Simulation summary

Crystal, Space group, System, Functional, Remark, Result
titanium hafnium tantalum silicide TiHf2TaSi4, "Pmmm, orthorhombic", -, GGA-PBEsol, -, electronic density of states near the Fermi level (within about 0.2 eV) 0.514 states/eV per atom
zirconium vanadium nitride ZrV2N, "Cmmm, orthorhombic", -, GGA-PBEsol, -, theoretical density 6.587 g cm⁻³; mean nearest-neighbor separation 2.053 Å; lattice constant a 4.532 Å; length of lattice vector b 7.979 Å; unit-cell edge length c 2.888 Å; average V-site bond length (2 nearest neighbors) 1.982 Å
KZnInCl6, P312, -, GGA-PBEsol, -, computed Eg 3.69 eV
cesium zinc silicide Cs2ZnSi, "Cmcm, orthorhombic", -1% biaxial strain in the (001) plane, r²SCAN, -, directional harmonic mean hole mass ⟨1/mh*⟩⁻¹ 0.586 mₑ; strain energy per atom 0.647 meV/atom; avg. in-plane stress (+ = tension) -0.278 GPa
cesium cadmium iridium chloride CsCdIrCl6, "P312, trigonal", on the lattice of CsMgIrCl6, GGA-PBEsol, -, mean nearest-neighbor separation 2.472 Å; average Cd-site bond length (6 nearest neighbors) 2.586 Å
rutile-type ruthenium dioxide, -, -0.5% biaxial strain in the (110) plane, r²SCAN, -, electronic density of states near the Fermi level (within about 0.2 eV) 0.510 states/eV per atom; strain energy per atom 1.277 meV/atom; avg. in-plane stress (+ = tension) -3.586 GPa
MgAsP, "C222, orthorhombic", +0.75% shear strain between [001] and [010], HSE06, -, computed Eg 1.76 eV
Ca6LiNa2N3Se3, "C2/m, monoclinic", -, GGA-PBEsol, -, directional harmonic mean hole mass ⟨1/mh*⟩⁻¹ 0.400 mₑ
rubidium aluminum bismuth hydride RbAlBiH, "P3m1, trigonal", -, r²SCAN, -, Hill shear modulus 16.22 GPa; aggregate Young's modulus Y (VRH) 39.95 GPa; stiffness matrix element C11 64.95 GPa; stiffness matrix element C12 18.87 GPa; stiffness matrix element C13 11.45 GPa
In5AsAlP7, "R3m, rhombohedral", -3% biaxial strain in the (0001) plane, OFR2, -, electronic density of states near the Fermi level (within about 0.4 eV) 0.181 states/eV per atom
MoLi3O3H3, "R3, rhombohedral", -, GGA-PBEsol, -, volume per atom 9.8 Å3/atom
GaBSi4As2, "I-4, tetragonal", -, PET-MAD-S 1.6 (machine-learned potential), -, stiffness matrix element C44 73.38 GPa; Poisson's ratio (Hill) 0.229; Vickers hardness predicted by an empirical model 8.831 GPa; polycrystalline longitudinal elastic wave velocity vl 6.619 km/s; polycrystalline transverse sound velocity 3.926 km/s; Debye temperature (elastic) 487.3 K
PAt3, R-3, -0.75% biaxial strain in the (0001) plane, r2SCAN+D3(BJ), doubtful, CBM effective mass 0.47 mₑ
ilmenite-type zinc metastannate, "R-3, rhombohedral", -3% uniaxial strain along [0001], PBEsol+D3, -, volume per atom 11.2 Å3/atom
intermetallic Rh3Ni7, "C2/m, monoclinic", -, GGA-PBEsol, doubtful, magnetic moment per atom 0.60 μB per atom
indium gallium aluminum antimonide In2Ga2AlSb5, "C222_1, orthorhombic", "+1% biaxial strain in the (001) plane, other dimensions held", r²SCAN, -, computed Eg 0.28 eV
sodium molybdenum indium fluoride NaMoIn2F6, "Fm-3m, cubic", -, GGA-PBEsol, -, min. optical phonon freq. at Γ (imag. as negative) -67.79 cm^-1
C5RuSe5, "C2/c, monoclinic", -, HSE06, -, computed smallest direct gap 1.917 eV; directional harmonic mean hole mass ⟨1/mh*⟩⁻¹ 1.033 mₑ
intermetallic NbVMo4, "P2_1/m, monoclinic", +1.2% biaxial strain in the (001) plane, HSE06, -, computed Eg 0.00 eV
intermetallic Sc4AgNi2Zn, "R-3m, rhombohedral", -, r2SCAN+rVV10, -, ΔEf -0.37 eV/atom
intermetallic PtCu6, "R-3, rhombohedral", on the lattice of NiCu6, PET-OMat-S (machine-learned potential), -, Hill shear modulus 62.59 GPa; aggregate Young's modulus Y (VRH) 171.6 GPa; stiffness matrix element C11 331.1 GPa; stiffness matrix element C12 175.9 GPa; stiffness matrix element C13 153.7 GPa; stiffness matrix element C33 358.1 GPa
Ge2Te5, "C2/m, monoclinic", +3.6% shear strain between [100] and [010], r²SCAN, -, strain energy per atom 1.800 meV/atom; shear stress 0.472 GPa
magnesium copper fluoride MgCu2F12, "P-4m2, tetragonal", -, r2SCAN+D3(BJ), doubtful, CBM effective mass 0.75 mₑ
lutetium(III) selenide, "R-3m, rhombohedral", -, r2SCAN+D3(BJ), -, CBM effective mass 0.48 mₑ
NiGe2F6, C2/m, -, LDA+U, -, magnetic moment per atom 0.22 μB per atom
intermetallic AuAg2Sn2, "Pmma, orthorhombic", -, LDA, -, electronic density of states near the Fermi level (within about 0.2 eV) 0.364 states/eV per atom
LaPd6Pb, P4/mmm, -, MACE-MPA-0 (machine-learned potential), without LO-TO splitting, highest optical phonon frequency at Γ 149 cm^-1
titanium zinc germanide Ti5ZnGe2, "I4/mmm, tetragonal", -, SevenNet-0 (machine-learned potential), -, bulk modulus 125 GPa
hafnium tin platinum sulfide HfSnPt2S8, "P2/m, monoclinic", -, r2SCAN+rVV10, -, average Hf-site bond length (6 nearest neighbors) 2.543 Å
intermetallic WCo2Ni, "I4/mmm, tetragonal", at 5 GPa, PET-OMat-S (machine-learned potential), -, volume per atom 11.6 Å3/atom
intermetallic Cd3In2Al, "Cmmm, orthorhombic", -, HSE06, -, electronic density of states near the Fermi level (within about 0.2 eV) 0.371 states/eV per atom
Mg3Be2Se2Te3, "R3m, rhombohedral", -, r2SCAN+rVV10, -, CBM effective mass 0.25 mₑ